1. Cs2YSbTe4 (space group P2/m): PET-OMat-S (machine-learned potential) lowest zone-centre optic mode frequency (negative when imaginary) 34.47 cm⁻¹